Relaxed structures from a DFT study of Cu on Zn's site at the S core of the 30° Shockley partial in ZnS (F-43m)

They can include metastable forms and reference structures, such as a clean host or a free molecule. Learned potentials proposed many of the starting structures, and made any amorphous part.

The defect in the dipole's cell (CuS288Zn287, charge +1), relaxed in r2SCAN:
576
Lattice="20.4859 -18.6917 0.9476 19.2474 18.6917 -1.1336 0 0 15.2456" pbc="T T T"
Zn 12.668 9.678 -0.468
Zn 25.898 9.759 -0.529
S 12.693 12.037 -0.464
S 25.895 12.072 -0.492
S 21.549 5.834 -0.365
Zn 17.103 6.58 -0.365
Zn 23.728 6.637 -0.425
S 17.098 8.921 -0.401
S 23.71 8.957 -0.444
Zn 19.298 9.707 -0.396
S 19.314 12.043 -0.379
Zn 14.912 12.796 -0.392
Zn 21.515 12.841 -0.407
Zn 21.611 3.509 -0.277
S 21.554 15.173 -0.345
Zn 17.183 15.934 -0.306
S 24.024 -0.399 -0.068
Zn 19.624 0.39 -0.076
Zn 26.153 0.442 -0.102
S 11.017 -0.574 0.008
S 17.462 -0.404 -0.045
Zn 13.097 0.374 -0.049
S 22.008 -3.499 0.102
Zn 17.577 -2.73 0.113
Zn 24.2 -2.738 0.118
S 15.408 -3.53 0.204
S 28.751 -3.442 0.219
Zn 15.452 -5.849 0.267
Zn 28.738 -5.828 0.304
S 13.279 -6.678 0.397
Zn 11.057 -2.827 0.397
Zn 8.852 -5.854 0.549
Zn 30.993 -2.779 0.538
S 8.846 -3.545 0.619
S 35.446 -3.547 0.623
Zn 4.511 -2.711 0.735
S 4.583 -0.375 0.843
S 31.182 -0.401 0.807
S 37.78 -0.415 0.753
Zn 9.051 0.36 0.798
Zn 35.611 0.379 0.8
Zn 2.417 0.415 0.904
S 35.75 2.708 0.982
S 9.329 2.685 1.136
Zn 4.837 3.527 1.063
Zn 31.47 3.6 1.113
S 31.446 5.895 1.184
Zn 7.118 6.608 1.214
Zn 29.256 0.627 1.317
S 29.254 2.872 1.348
Zn 11.591 3.384 1.398
S 11.561 5.76 1.389
Zn 27.017 6.687 1.354
S 13.775 8.904 1.447
S 27.01 8.991 1.366
Zn 24.808 12.866 1.424
S 18.238 5.823 1.548
S 24.849 5.859 1.479
Zn 13.767 6.547 1.485
Zn 20.428 6.609 1.539
S 20.411 8.939 1.508
Zn 15.982 9.681 1.501
Zn 22.604 9.737 1.467
S 16.009 12.028 1.514
S 22.611 12.063 1.49
Zn 18.218 12.814 1.53
S 16.123 2.706 1.611
S 22.731 2.72 1.639
Zn 18.306 3.49 1.637
Zn 24.882 3.544 1.557
S 18.267 15.154 1.593
Zn 20.478 15.96 1.571
S 20.732 -0.398 1.848
S 27.325 -0.382 1.832
Zn 16.331 0.379 1.838
Zn 22.895 0.398 1.822
S 14.177 -0.415 1.894
S 23.092 -15.943 2.008
S 18.69 -3.506 2.03
S 25.357 -3.484 2.041
Zn 20.874 -2.729 1.997
Zn 18.71 -15.176 2.054
S 18.765 -12.845 2.128
S 25.376 -12.823 2.095
Zn 20.971 -12.052 2.093
S 20.987 -9.716 2.121
Zn 23.192 -8.941 2.119
S 23.186 -6.597 2.092
Zn 18.748 -5.835 2.104
Zn 25.39 -5.838 2.125
Zn 27.567 -2.751 2.088
Zn 14.277 -2.736 2.095
Zn 14.412 -12.045 2.219
S 27.621 -9.726 2.175
Zn 16.588 -8.942 2.178
S 16.559 -6.62 2.175
S 29.85 -6.608 2.226
S 14.393 -9.736 2.272
Zn 29.838 -8.979 2.271
Zn 12.164 -5.889 2.297
S 12.135 -3.592 2.294
Zn 9.968 -8.941 2.391
S 9.954 -6.634 2.44
Zn 32.077 -5.886 2.384
S 32.115 -3.522 2.446
Zn 34.356 -2.775 2.532
Zn 7.796 -2.7 2.545
S 5.588 -3.504 2.623
S 7.854 -0.378 2.659
S 34.488 -0.426 2.695
Zn 5.707 0.418 2.741
Zn 32.358 0.425 2.735
Zn 38.888 0.39 2.668
S 1.331 -0.392 2.807
Zn 34.7 3.52 2.898
S 32.485 2.735 3.002
S 5.936 2.751 2.967
Zn 8.195 3.468 3.03
S 8.219 5.824 3.125
Zn 30.348 6.679 3.104
S 28.14 5.927 3.249
S 10.456 8.92 3.242
Zn 28.116 3.641 3.266
Zn 10.449 6.552 3.277
Zn 12.669 9.678 3.345
Zn 25.898 9.761 3.282
S 12.693 12.036 3.347
S 25.894 12.073 3.32
S 12.761 2.678 3.379
S 14.907 5.806 3.407
S 21.549 5.833 3.449
Zn 17.107 6.582 3.446
Zn 23.727 6.637 3.388
S 17.099 8.922 3.411
S 23.71 8.957 3.368
Zn 19.299 9.709 3.415
S 19.317 12.045 3.432
Zn 14.912 12.796 3.42
Zn 21.519 12.843 3.403
S 26.004 2.748 3.469
Zn 14.957 3.463 3.486
Zn 21.608 3.507 3.537
S 21.562 15.176 3.466
Zn 17.184 15.933 3.506
S 19.434 2.714 3.56
S 24.023 -0.399 3.743
Zn 19.602 0.388 3.736
Zn 26.152 0.443 3.709
S 10.968 -0.545 3.812
S 17.432 -0.398 3.771
Zn 13.019 0.363 3.777
Zn 22.001 -15.166 3.919
S 22.007 -3.499 3.913
Zn 17.56 -2.725 3.926
Zn 24.2 -2.737 3.929
S 19.787 -15.966 3.951
S 22.065 -12.83 3.993
Zn 17.684 -12.055 4.041
Zn 24.279 -12.052 4.002
S 24.304 -9.706 4.025
Zn 19.884 -8.943 4.029
S 19.864 -6.61 4.01
S 26.525 -6.586 4.039
Zn 22.06 -5.838 3.993
S 15.383 -3.511 4.016
S 28.752 -3.443 4.03
S 15.481 -12.852 4.113
S 17.685 -9.728 4.077
Zn 26.517 -8.945 4.072
Zn 15.441 -5.833 4.079
Zn 28.739 -5.829 4.115
Zn 13.285 -8.947 4.182
S 13.258 -6.636 4.21
Zn 11.029 -2.757 4.218
S 11.078 -9.708 4.285
Zn 30.993 -2.779 4.349
Zn 8.85 -5.852 4.359
S 8.838 -3.546 4.429
S 35.447 -3.547 4.435
Zn 4.521 -2.709 4.544
S 31.181 -0.401 4.618
S 37.782 -0.416 4.565
Zn 9.069 0.382 4.609
Zn 35.613 0.379 4.611
S 4.618 -0.373 4.653
Zn 2.443 0.41 4.717
S 35.752 2.707 4.792
Zn 4.832 3.524 4.873
Zn 31.47 3.603 4.923
S 9.31 2.708 4.961
S 31.446 5.898 4.993
Zn 7.115 6.615 5.022
Zn 29.257 0.629 5.127
S 29.255 2.873 5.158
Zn 11.564 3.396 5.236
S 11.556 5.769 5.209
Zn 27.017 6.689 5.166
S 27.01 8.993 5.178
Zn 24.81 12.867 5.237
S 24.848 5.859 5.291
Zn 13.765 6.549 5.301
S 13.775 8.905 5.261
S 20.409 8.938 5.32
Zn 15.983 9.681 5.313
Zn 22.602 9.737 5.278
S 16.01 12.028 5.326
S 22.612 12.064 5.302
Zn 18.219 12.814 5.342
S 16.103 2.706 5.425
Zn 24.879 3.544 5.37
S 18.233 5.82 5.362
Zn 20.424 6.607 5.352
S 18.27 15.154 5.404
Zn 20.482 15.959 5.381
S 22.728 2.719 5.453
Zn 18.292 3.486 5.451
S 27.326 -0.383 5.641
Zn 22.89 0.396 5.631
S 14.133 -0.406 5.725
S 20.726 -0.398 5.654
Zn 16.299 0.38 5.663
S 23.091 -15.946 5.82
S 18.683 -3.505 5.836
Zn 20.869 -2.73 5.807
Zn 18.713 -15.177 5.864
S 18.767 -12.847 5.937
S 25.376 -12.825 5.906
Zn 20.973 -12.054 5.904
S 20.99 -9.718 5.931
Zn 23.194 -8.942 5.929
S 23.188 -6.599 5.902
Zn 18.746 -5.834 5.913
Zn 25.391 -5.839 5.935
S 25.359 -3.485 5.851
Zn 27.567 -2.751 5.898
Zn 14.258 -2.727 5.918
Zn 14.411 -12.038 6.026
S 27.621 -9.722 5.984
Zn 16.587 -8.938 5.986
S 16.555 -6.615 5.979
S 29.851 -6.609 6.038
S 14.391 -9.727 6.074
Zn 29.839 -8.98 6.083
Zn 12.146 -5.846 6.121
S 12.097 -3.538 6.132
Zn 9.968 -8.935 6.204
Zn 32.077 -5.886 6.197
S 9.949 -6.628 6.253
S 32.115 -3.522 6.257
Zn 34.357 -2.776 6.343
S 5.592 -3.501 6.438
Zn 7.804 -2.713 6.358
S 7.907 -0.382 6.48
S 34.488 -0.427 6.505
Zn 32.358 0.425 6.545
Zn 38.894 0.389 6.477
S 1.339 -0.393 6.614
Zn 5.741 0.415 6.559
Zn 34.701 3.52 6.707
S 5.931 2.75 6.779
S 32.485 2.734 6.811
Zn 8.175 3.497 6.845
S 8.212 5.845 6.938
Zn 30.348 6.678 6.914
Zn 28.116 3.64 7.076
S 28.14 5.926 7.06
Zn 10.446 6.555 7.103
S 10.455 8.923 7.057
Zn 25.896 9.759 7.094
S 25.892 12.072 7.134
S 12.73 2.67 7.21
S 14.897 5.797 7.222
Zn 23.724 6.635 7.199
S 17.095 8.917 7.223
S 23.708 8.955 7.179
Zn 12.669 9.678 7.16
Zn 19.296 9.706 7.227
S 12.693 12.036 7.16
S 19.316 12.042 7.244
Zn 14.912 12.796 7.232
Zn 21.517 12.842 7.215
S 26.005 2.747 7.279
Zn 14.935 3.452 7.306
Zn 21.599 3.505 7.35
S 21.545 5.831 7.261
Zn 17.098 6.576 7.26
S 21.562 15.175 7.278
Zn 17.184 15.933 7.316
S 19.422 2.713 7.374
S 24.024 -0.401 7.55
Zn 19.6 0.387 7.544
Zn 26.153 0.442 7.518
S 17.431 -0.399 7.577
Zn 12.963 0.351 7.592
Zn 22 -15.168 7.73
S 22.008 -3.501 7.72
Zn 17.556 -2.727 7.735
Zn 24.2 -2.739 7.739
S 19.787 -15.967 7.762
S 22.065 -12.831 7.804
Zn 17.685 -12.057 7.85
Zn 24.279 -12.052 7.813
S 24.304 -9.707 7.837
Zn 19.885 -8.945 7.838
S 19.865 -6.612 7.816
Zn 22.061 -5.84 7.802
S 15.379 -3.513 7.824
S 28.752 -3.442 7.841
S 15.481 -12.852 7.918
S 17.686 -9.73 7.882
Zn 26.517 -8.944 7.884
S 26.525 -6.586 7.851
Zn 15.441 -5.835 7.888
Zn 28.739 -5.829 7.926
Zn 13.285 -8.948 7.986
S 13.257 -6.638 8.009
S 11.078 -9.71 8.096
Zn 11.022 -2.76 8.078
Zn 8.849 -5.855 8.176
S 8.835 -3.549 8.25
S 35.447 -3.548 8.246
Zn 30.993 -2.779 8.16
Zn 4.52 -2.709 8.358
S 11.047 -0.527 8.386
S 31.182 -0.401 8.428
S 37.782 -0.416 8.373
Zn 9.005 0.408 8.42
Zn 35.613 0.379 8.421
S 4.625 -0.373 8.46
Zn 2.447 0.409 8.524
S 35.751 2.708 8.602
Zn 4.826 3.524 8.686
Zn 31.47 3.599 8.734
S 9.275 2.725 8.766
S 31.446 5.894 8.803
Zn 7.112 6.619 8.843
Zn 29.256 0.626 8.937
S 29.254 2.871 8.968
S 11.547 5.758 9.03
Zn 27.016 6.685 8.977
S 27.008 8.989 8.989
Zn 11.536 3.379 9.08
S 24.848 5.857 9.101
Zn 13.755 6.539 9.119
S 13.772 8.898 9.074
S 20.406 8.935 9.132
Zn 15.979 9.676 9.126
Zn 22.599 9.734 9.09
S 16.008 12.024 9.137
S 22.609 12.061 9.114
Zn 24.806 12.864 9.05
S 16.083 2.702 9.247
Zn 24.881 3.543 9.179
S 18.227 5.817 9.174
Zn 20.419 6.604 9.164
Zn 18.217 12.812 9.153
S 18.267 15.152 9.215
Zn 20.478 15.958 9.192
S 22.73 2.718 9.26
Zn 18.277 3.484 9.266
Zn 22.896 0.395 9.439
S 20.734 -0.401 9.457
S 27.325 -0.384 9.452
Zn 16.325 0.373 9.485
S 23.087 -15.947 9.632
S 18.689 -3.51 9.639
Zn 20.872 -2.732 9.614
S 14.178 -0.416 9.552
Zn 18.713 -15.177 9.675
S 18.766 -12.846 9.748
S 25.374 -12.825 9.719
Zn 20.973 -12.055 9.714
S 20.989 -9.718 9.742
Zn 23.194 -8.943 9.741
S 23.187 -6.599 9.713
Zn 18.748 -5.839 9.72
Zn 25.391 -5.84 9.747
S 25.358 -3.485 9.662
Zn 27.567 -2.752 9.709
Zn 14.271 -2.732 9.741
Zn 14.412 -12.047 9.833
S 27.619 -9.718 9.798
Zn 16.588 -8.945 9.793
S 16.559 -6.624 9.783
S 29.85 -6.606 9.849
S 14.393 -9.738 9.875
Zn 29.838 -8.977 9.898
Zn 12.161 -5.891 9.942
Zn 9.967 -8.944 10.016
Zn 32.077 -5.885 10.008
S 12.128 -3.596 9.965
S 9.951 -6.638 10.067
S 32.115 -3.521 10.069
Zn 34.357 -2.775 10.154
Zn 7.796 -2.712 10.175
S 5.586 -3.504 10.254
S 7.867 -0.384 10.312
S 34.488 -0.426 10.315
Zn 38.89 0.39 10.285
S 1.334 -0.393 10.419
Zn 5.711 0.416 10.389
Zn 32.358 0.424 10.356
Zn 34.7 3.518 10.518
S 32.484 2.733 10.623
S 5.916 2.75 10.595
Zn 8.161 3.494 10.671
Zn 30.347 6.67 10.725
S 8.211 5.844 10.753
Zn 28.116 3.636 10.887
S 28.138 5.922 10.871
Zn 10.452 6.55 10.938
S 10.453 8.924 10.866
Zn 25.895 9.755 10.905
S 25.889 12.067 10.945
S 14.886 5.784 11.038
Zn 23.726 6.634 11.009
S 17.092 8.911 11.034
S 23.707 8.954 10.99
Zn 12.666 9.677 10.972
Zn 19.292 9.702 11.038
S 12.692 12.036 10.97
Zn 14.911 12.795 11.043
Zn 21.513 12.839 11.027
S 12.684 2.635 11.063
S 26.004 2.745 11.089
Zn 14.899 3.438 11.134
S 21.547 5.832 11.07
Zn 17.087 6.568 11.073
S 19.312 12.039 11.055
S 21.554 15.172 11.09
Zn 17.183 15.933 11.127
S 19.434 2.712 11.176
Zn 21.607 3.507 11.156
Zn 26.153 0.441 11.33
S 17.47 -0.409 11.383
S 24.024 -0.401 11.362
Zn 12.988 0.324 11.42
Zn 19.629 0.388 11.354
Zn 21.999 -15.167 11.544
S 22.007 -3.501 11.531
Zn 17.575 -2.735 11.544
Zn 24.2 -2.739 11.55
S 19.786 -15.967 11.575
S 22.063 -12.83 11.617
Zn 24.277 -12.052 11.626
S 24.303 -9.707 11.649
Zn 19.883 -8.945 11.649
S 19.864 -6.612 11.628
Zn 22.06 -5.839 11.613
S 15.406 -3.536 11.63
S 15.48 -12.854 11.729
Zn 17.684 -12.057 11.661
S 17.684 -9.731 11.694
Zn 26.516 -8.945 11.699
S 26.524 -6.585 11.664
Zn 15.452 -5.854 11.697
Zn 28.738 -5.828 11.738
S 28.751 -3.442 11.652
Zn 13.293 -8.984 11.796
S 13.278 -6.681 11.818
S 11.078 -9.72 11.907
Zn 11.042 -2.846 11.893
Zn 8.847 -5.867 11.987
Zn 30.993 -2.779 11.972
S 8.832 -3.559 12.062
S 35.445 -3.548 12.057
Zn 4.51 -2.712 12.172
S 11.017 -0.58 12.196
S 31.182 -0.401 12.24
S 37.78 -0.415 12.183
Zn 8.951 0.408 12.245
Zn 35.611 0.379 12.232
S 4.593 -0.376 12.278
Zn 2.424 0.412 12.337
S 35.749 2.709 12.415
S 9.322 2.704 12.539
Zn 4.826 3.526 12.505
Zn 31.469 3.597 12.546
S 31.446 5.891 12.616
Zn 29.256 0.625 12.75
Zn 7.113 6.613 12.656
S 29.253 2.87 12.781
S 11.552 5.731 12.83
Zn 27.016 6.683 12.788
S 27.007 8.986 12.8
Cu 11.544 3.352 12.897
S 24.848 5.857 12.912
Zn 13.731 6.538 12.928
S 13.774 8.901 12.883
S 20.408 8.937 12.943
Zn 15.979 9.678 12.936
Zn 22.6 9.734 12.901
S 16.008 12.025 12.948
S 22.608 12.061 12.925
Zn 24.805 12.862 12.861
S 16.114 2.699 13.04
Zn 24.882 3.543 12.99
S 18.234 5.819 12.982
Zn 20.424 6.606 12.973
Zn 18.216 12.813 12.964
S 18.264 15.153 13.027
Zn 20.474 15.959 13.004
S 22.732 2.719 13.071
Zn 18.297 3.487 13.067
S 14.225 -0.441 13.328
S 20.74 -0.4 13.276
S 27.324 -0.383 13.265
Zn 16.36 0.375 13.273
Zn 22.901 0.397 13.254
S 23.085 -15.945 13.447
Zn 20.877 -2.731 13.428
Zn 18.71 -15.176 13.487
S 25.372 -12.824 13.533
Zn 20.971 -12.053 13.526
S 23.185 -6.598 13.526
Zn 18.751 -5.839 13.535
S 18.695 -3.51 13.458
S 25.357 -3.484 13.475
Zn 14.296 -2.756 13.539
Zn 27.566 -2.752 13.521
S 18.764 -12.845 13.561
Zn 14.413 -12.053 13.649
S 20.986 -9.717 13.554
S 27.619 -9.722 13.613
Zn 16.589 -8.948 13.608
Zn 23.192 -8.941 13.552
S 16.562 -6.627 13.602
Zn 25.389 -5.839 13.559
S 14.395 -9.745 13.696
Zn 29.839 -8.977 13.706
S 29.85 -6.606 13.661
Zn 12.175 -5.943 13.74
S 12.168 -3.656 13.75
Zn 9.966 -8.952 13.827
Zn 32.076 -5.885 13.819
S 9.953 -6.646 13.876
S 32.114 -3.521 13.88
Zn 34.356 -2.775 13.966
Zn 7.786 -2.708 13.985
S 5.581 -3.508 14.063
S 7.822 -0.383 14.124
S 34.489 -0.426 14.128
Zn 38.882 0.391 14.098
S 1.324 -0.393 14.235
Zn 5.682 0.424 14.197
Zn 32.358 0.424 14.169
Zn 34.7 3.519 14.332
S 32.484 2.733 14.436
S 5.944 2.754 14.402
Zn 8.215 3.473 14.456
Zn 30.347 6.67 14.538
S 8.222 5.826 14.562
Zn 28.116 3.637 14.7
S 28.139 5.923 14.683
Zn 10.459 6.552 14.697
S 10.455 8.924 14.677
S 12.783 2.659 14.784
S 14.906 5.802 14.839
S 26.004 2.746 14.902
Zn 14.959 3.458 14.928
S 19.438 2.715 14.988
S 19.783 -15.966 15.386
Zn 21.996 -15.164 15.356
S 22.062 -12.828 15.428
Zn 24.276 -12.05 15.438
S 19.864 -6.61 15.444
Zn 22.06 -5.838 15.427
S 15.48 -12.853 15.547
Zn 17.683 -12.056 15.475
S 17.683 -9.729 15.511
S 24.302 -9.705 15.461
Zn 19.883 -8.943 15.463
Zn 26.516 -8.945 15.51
S 26.524 -6.585 15.475
Zn 13.294 -8.982 15.616
S 11.079 -9.719 15.72
